Relaxed structures from a DFT study of SiCl2F2 adsorbed on Ni/Si-terminated NiSi(010) (axes b < a < c)

They can include metastable forms and reference structures, such as a clean host or a free molecule. Learned potentials proposed many of the starting structures, and made any amorphous part.

A slab (Cl2F2Ni40Si41), relaxed in rev-vdW-DF2 with the first 32 atoms held:
85
Lattice="11.2008 0 0 -5.6004 10.3126 0 0 0 25" pbc="T T F"
Ni 1.742 0.04 6
Ni 7.342 0.04 6
Si -0.473 0.931 6
Si 5.128 0.931 6
Ni 1.058 2.618 6
Ni 6.659 2.618 6
Si 3.273 3.509 6
Si 8.873 3.509 6
Ni 1.742 5.196 6
Ni 7.343 5.196 6
Si -0.473 6.087 6
Si 5.128 6.087 6
Ni 1.058 7.774 6
Ni 6.659 7.774 6
Si -2.328 8.666 6
Si 3.273 8.666 6
Si 2.328 1.647 7.682
Si 7.928 1.647 7.682
Ni -1.058 2.538 7.682
Ni 4.542 2.538 7.682
Si 0.473 4.225 7.682
Si 6.073 4.225 7.682
Ni -1.742 5.117 7.682
Ni 3.858 5.117 7.682
Si -3.273 6.803 7.682
Si 2.328 6.803 7.682
Ni -1.058 7.695 7.682
Ni 4.542 7.695 7.682
Si 0.473 9.382 7.682
Si 6.073 9.382 7.682
Ni -1.742 10.273 7.682
Ni 3.858 10.273 7.682
Si -0.46 0.938 9.347
Si 8.864 3.518 9.349
Si -0.46 6.097 9.349
Si 3.264 8.673 9.349
Ni 1.747 0.049 9.356
Ni 7.346 0.049 9.357
Si 5.138 0.942 9.351
Ni 1.059 2.631 9.356
Ni 6.658 2.631 9.358
Si 3.267 3.515 9.353
Ni 1.747 5.205 9.356
Ni 7.345 5.206 9.36
Si 5.138 6.095 9.351
Ni 1.058 7.788 9.357
Ni 6.658 7.787 9.357
Si -2.334 8.673 9.351
Si 2.332 1.642 11.045
Si 7.935 1.641 11.042
Ni -1.072 2.544 11.015
Ni 4.524 2.544 11.034
Si 0.467 4.22 11.039
Si 6.064 4.217 11.044
Ni -1.721 5.13 11.023
Ni 3.875 5.126 11.026
Si -3.264 6.804 11.042
Si 2.334 6.799 11.044
Ni -1.075 7.703 11.028
Ni 4.525 7.703 11.022
Si 0.467 9.376 11.041
Si 6.065 9.379 11.039
Ni -1.725 10.283 11.023
Ni 3.877 10.282 11.022
Ni 1.735 0.073 12.584
Ni 7.342 0.071 12.583
Ni 1.055 2.653 12.584
Ni 6.667 2.651 12.589
Si 8.802 3.491 12.648
Ni 1.737 5.229 12.584
Ni 7.342 5.23 12.573
Ni 1.062 7.81 12.584
Ni 6.661 7.813 12.581
Si -0.399 0.915 12.665
Si 5.208 0.91 12.662
Si 3.185 3.49 12.67
Si -0.393 6.073 12.664
Si 5.206 6.078 12.658
Si 3.195 8.646 12.669
Si -2.407 8.65 12.671
F 7.881 5.532 15.681
Cl 5.878 3.361 15.898
F 8.813 3.205 16.215
Si 7.617 4.203 16.505
Cl 7.583 4.649 18.474

A slab (Cl2F2Ni40Si41), relaxed in rev-vdW-DF2 with the first 32 atoms held:
85
Lattice="11.2008 0 0 -5.6004 10.3126 0 0 0 25" pbc="T T F"
Ni 1.742 0.04 6
Ni 7.342 0.04 6
Si -0.473 0.931 6
Si 5.128 0.931 6
Ni 1.058 2.618 6
Ni 6.659 2.618 6
Si 3.273 3.509 6
Si 8.873 3.509 6
Ni 1.742 5.196 6
Ni 7.343 5.196 6
Si -0.473 6.087 6
Si 5.128 6.087 6
Ni 1.058 7.774 6
Ni 6.659 7.774 6
Si -2.328 8.666 6
Si 3.273 8.666 6
Si 2.328 1.647 7.682
Si 7.928 1.647 7.682
Ni -1.058 2.538 7.682
Ni 4.542 2.538 7.682
Si 0.473 4.225 7.682
Si 6.073 4.225 7.682
Ni -1.742 5.117 7.682
Ni 3.858 5.117 7.682
Si -3.273 6.803 7.682
Si 2.328 6.803 7.682
Ni -1.058 7.695 7.682
Ni 4.542 7.695 7.682
Si 0.473 9.382 7.682
Si 6.073 9.382 7.682
Ni -1.742 10.273 7.682
Ni 3.858 10.273 7.682
Si -0.46 0.943 9.349
Si -0.462 6.094 9.349
Si 5.141 6.096 9.348
Si 3.264 8.671 9.348
Ni 7.346 0.049 9.356
Ni 1.746 0.05 9.359
Si 5.138 0.938 9.351
Ni 1.059 2.631 9.36
Ni 6.658 2.631 9.356
Si 3.265 3.516 9.351
Si 8.866 3.517 9.351
Ni 1.746 5.205 9.359
Ni 7.347 5.206 9.357
Ni 1.057 7.787 9.356
Ni 6.659 7.788 9.357
Si -2.335 8.675 9.351
Si 2.336 1.643 11.049
Si 7.931 1.643 11.043
Ni -1.077 2.548 11.03
Ni 4.527 2.546 11.023
Si 0.465 4.221 11.043
Si 6.067 4.221 11.04
Ni -1.724 5.127 11.026
Ni 3.878 5.129 11.02
Si -3.266 6.798 11.043
Si 2.335 6.803 11.041
Ni -1.073 7.701 11.02
Ni 4.525 7.701 11.025
Si 0.467 9.376 11.042
Si 6.067 9.373 11.04
Ni -1.723 10.282 11.032
Ni 3.873 10.281 11.014
Ni 1.737 0.068 12.586
Ni 7.343 0.071 12.584
Si -0.397 0.911 12.641
Ni 1.063 2.654 12.588
Ni 6.659 2.654 12.585
Ni 1.741 5.233 12.578
Ni 7.336 5.231 12.584
Ni 1.064 7.811 12.585
Ni 6.661 7.808 12.584
Si 5.211 0.914 12.665
Si 3.201 3.498 12.664
Si 8.788 3.493 12.668
Si -0.395 6.077 12.665
Si 5.204 6.072 12.664
Si -2.405 8.638 12.666
Si 3.198 8.647 12.671
Cl 0.42 3.257 15.832
Cl 2.57 0.684 15.914
F 10.835 0.427 16.158
Si 0.801 1.412 16.576
F 0.827 1.485 18.156

A slab (Cl2F2Ni40Si41), relaxed in rev-vdW-DF2 with the first 32 atoms held:
85
Lattice="11.2008 0 0 -5.6004 10.3126 0 0 0 25" pbc="T T F"
Ni 1.742 0.04 6
Ni 7.342 0.04 6
Si -0.473 0.931 6
Si 5.128 0.931 6
Ni 1.058 2.618 6
Ni 6.659 2.618 6
Si 3.273 3.509 6
Si 8.873 3.509 6
Ni 1.742 5.196 6
Ni 7.343 5.196 6
Si -0.473 6.087 6
Si 5.128 6.087 6
Ni 1.058 7.774 6
Ni 6.659 7.774 6
Si -2.328 8.666 6
Si 3.273 8.666 6
Si 2.328 1.647 7.682
Si 7.928 1.647 7.682
Ni -1.058 2.538 7.682
Ni 4.542 2.538 7.682
Si 0.473 4.225 7.682
Si 6.073 4.225 7.682
Ni -1.742 5.117 7.682
Ni 3.858 5.117 7.682
Si -3.273 6.803 7.682
Si 2.328 6.803 7.682
Ni -1.058 7.695 7.682
Ni 4.542 7.695 7.682
Si 0.473 9.382 7.682
Si 6.073 9.382 7.682
Ni -1.742 10.273 7.682
Ni 3.858 10.273 7.682
Si -0.46 0.94 9.348
Si 8.864 3.518 9.349
Si -0.461 6.095 9.349
Si 5.139 6.096 9.349
Si 3.264 8.671 9.349
Ni 1.747 0.05 9.358
Ni 7.346 0.049 9.356
Si 5.136 0.939 9.352
Ni 1.06 2.631 9.361
Ni 6.657 2.631 9.357
Si 3.267 3.516 9.353
Ni 1.747 5.205 9.357
Ni 7.346 5.206 9.357
Ni 1.058 7.787 9.357
Ni 6.659 7.788 9.357
Si -2.334 8.675 9.351
Si 2.336 1.64 11.048
Si 7.934 1.643 11.041
Ni -1.077 2.549 11.021
Ni 4.526 2.545 11.029
Si 0.463 4.225 11.039
Si 6.067 4.22 11.042
Ni -1.724 5.127 11.025
Ni 3.877 5.128 11.024
Si -3.266 6.798 11.042
Si 2.334 6.8 11.043
Ni -1.074 7.701 11.02
Ni 4.525 7.701 11.025
Si 0.469 9.376 11.042
Si 6.066 9.374 11.041
Ni -1.723 10.282 11.034
Ni 3.874 10.281 11.016
Ni 1.734 0.069 12.588
Ni 7.346 0.071 12.583
Si -0.401 0.916 12.644
Ni 1.056 2.655 12.575
Ni 6.665 2.654 12.585
Ni 1.736 5.232 12.581
Ni 7.34 5.229 12.583
Ni 1.062 7.81 12.585
Ni 6.661 7.808 12.584
Si 5.216 0.915 12.664
Si 3.191 3.498 12.665
Si 8.795 3.491 12.669
Si -0.398 6.076 12.667
Si 5.207 6.071 12.664
Si -2.406 8.639 12.665
Si 3.196 8.646 12.67
F 0.506 2.815 15.797
Cl 2.605 0.731 15.862
F 10.883 0.419 16.182
Si 0.834 1.449 16.531
Cl 0.864 1.761 18.526

A slab (Cl2F2Ni40Si41), relaxed in rev-vdW-DF2 with the first 32 atoms held:
85
Lattice="11.2008 0 0 -5.6004 10.3126 0 0 0 25" pbc="T T F"
Ni 1.742 0.04 6
Ni 7.342 0.04 6
Si -0.473 0.931 6
Si 5.128 0.931 6
Ni 1.058 2.618 6
Ni 6.659 2.618 6
Si 3.273 3.509 6
Si 8.873 3.509 6
Ni 1.742 5.196 6
Ni 7.343 5.196 6
Si -0.473 6.087 6
Si 5.128 6.087 6
Ni 1.058 7.774 6
Ni 6.659 7.774 6
Si -2.328 8.666 6
Si 3.273 8.666 6
Si 2.328 1.647 7.682
Si 7.928 1.647 7.682
Ni -1.058 2.538 7.682
Ni 4.542 2.538 7.682
Si 0.473 4.225 7.682
Si 6.073 4.225 7.682
Ni -1.742 5.117 7.682
Ni 3.858 5.117 7.682
Si -3.273 6.803 7.682
Si 2.328 6.803 7.682
Ni -1.058 7.695 7.682
Ni 4.542 7.695 7.682
Si 0.473 9.382 7.682
Si 6.073 9.382 7.682
Ni -1.742 10.273 7.682
Ni 3.858 10.273 7.682
Si -0.46 0.942 9.349
Si -0.462 6.095 9.349
Si 5.141 6.097 9.348
Si 3.264 8.671 9.348
Ni 1.747 0.05 9.357
Ni 7.346 0.049 9.355
Si 5.138 0.938 9.351
Ni 1.059 2.631 9.361
Ni 6.658 2.631 9.356
Si 3.265 3.517 9.351
Si 8.866 3.516 9.352
Ni 1.746 5.205 9.36
Ni 7.347 5.206 9.357
Ni 1.057 7.788 9.355
Ni 6.659 7.789 9.358
Si -2.335 8.675 9.35
Si 2.333 1.636 11.048
Si 7.933 1.643 11.043
Ni -1.077 2.546 11.03
Ni 4.527 2.545 11.023
Si 0.461 4.221 11.042
Si 6.068 4.22 11.041
Ni -1.726 5.127 11.024
Ni 3.878 5.131 11.023
Si -3.266 6.8 11.043
Si 2.336 6.806 11.041
Ni -1.074 7.703 11.019
Ni 4.525 7.703 11.025
Si 0.469 9.376 11.042
Si 6.067 9.377 11.041
Ni -1.723 10.281 11.033
Ni 3.874 10.281 11.014
Ni 1.733 0.069 12.592
Ni 7.344 0.072 12.584
Ni 1.059 2.652 12.584
Ni 6.661 2.654 12.585
Si 3.192 3.499 12.647
Ni 1.738 5.235 12.574
Ni 7.338 5.23 12.584
Ni 1.064 7.812 12.585
Ni 6.661 7.81 12.584
Si -0.405 0.908 12.656
Si 5.212 0.915 12.665
Si 8.79 3.492 12.67
Si -0.398 6.079 12.664
Si 5.207 6.074 12.663
Si -2.405 8.639 12.666
Si 3.199 8.648 12.673
Cl 2.464 0.599 15.908
Cl 0.367 3.22 15.851
F 3.303 3.423 16.147
Si 2.107 2.477 16.575
F 2.045 2.464 18.156

A slab (Cl2F2Ni40Si41), relaxed in rev-vdW-DF2 with the first 32 atoms held:
85
Lattice="11.2008 0 0 -5.6004 10.3126 0 0 0 25" pbc="T T F"
Ni 1.742 0.04 6
Ni 7.342 0.04 6
Si -0.473 0.931 6
Si 5.128 0.931 6
Ni 1.058 2.618 6
Ni 6.659 2.618 6
Si 3.273 3.509 6
Si 8.873 3.509 6
Ni 1.742 5.196 6
Ni 7.343 5.196 6
Si -0.473 6.087 6
Si 5.128 6.087 6
Ni 1.058 7.774 6
Ni 6.659 7.774 6
Si -2.328 8.666 6
Si 3.273 8.666 6
Si 2.328 1.647 7.682
Si 7.928 1.647 7.682
Ni -1.058 2.538 7.682
Ni 4.542 2.538 7.682
Si 0.473 4.225 7.682
Si 6.073 4.225 7.682
Ni -1.742 5.117 7.682
Ni 3.858 5.117 7.682
Si -3.273 6.803 7.682
Si 2.328 6.803 7.682
Ni -1.058 7.695 7.682
Ni 4.542 7.695 7.682
Si 0.473 9.382 7.682
Si 6.073 9.382 7.682
Ni -1.742 10.273 7.682
Ni 3.858 10.273 7.682
Si -0.46 0.94 9.349
Si 8.864 3.516 9.349
Si -0.459 6.093 9.347
Ni 7.347 0.049 9.355
Ni 1.746 0.05 9.358
Si 5.138 0.94 9.351
Ni 1.06 2.631 9.359
Ni 6.658 2.632 9.358
Si 3.268 3.516 9.352
Ni 1.748 5.205 9.356
Ni 7.346 5.205 9.356
Si 5.138 6.096 9.351
Ni 1.059 7.787 9.357
Ni 6.658 7.788 9.36
Si -2.335 8.677 9.35
Si 3.266 8.672 9.351
Si 2.335 1.642 11.047
Si 7.935 1.644 11.043
Ni -1.076 2.547 11.02
Ni 4.526 2.547 11.03
Si 0.465 4.223 11.039
Si 6.068 4.221 11.043
Ni -1.722 5.125 11.023
Ni 3.877 5.126 11.028
Si -3.264 6.794 11.039
Si 2.335 6.798 11.045
Ni -1.07 7.701 11.014
Ni 4.525 7.702 11.029
Si 0.471 9.377 11.041
Si 6.063 9.38 11.043
Ni -1.721 10.286 11.032
Ni 3.875 10.283 11.02
Ni 1.734 0.072 12.587
Ni 7.345 0.073 12.585
Ni 1.055 2.655 12.579
Ni 6.667 2.656 12.586
Ni 1.734 5.23 12.584
Ni 7.343 5.229 12.585
Ni 1.06 7.81 12.583
Ni 6.664 7.808 12.578
Si -2.407 8.643 12.641
Si -0.405 0.918 12.664
Si 5.217 0.919 12.663
Si 3.188 3.494 12.669
Si 8.799 3.491 12.67
Si -0.398 6.074 12.665
Si 5.21 6.071 12.665
Si 3.194 8.646 12.672
Cl 2.463 0.707 15.851
F 6.282 8.657 15.858
F -2.416 8.166 16.122
Si -3.577 9.163 16.531
Cl -3.793 9.141 18.54
